Computed values

r2SCAN+rVV10 run on ordered Mg0.625Zn0.375Se2 (space group R-3) finished: shear modulus = 35 GPa, Young's modulus = 87 GPa
r2SCAN+rVV10 run on CoAsTe (space group Pbca) finished: shear modulus = 91 GPa, Young's modulus = 218 GPa
r2SCAN+rVV10 run on NF3·HF (space group P-1) finished: shear modulus = 4 GPa, Young's modulus = 10 GPa
r²SCAN run on ScIrS3 (space group Pnma) finished: shear modulus = 43 GPa, Young's modulus = 116 GPa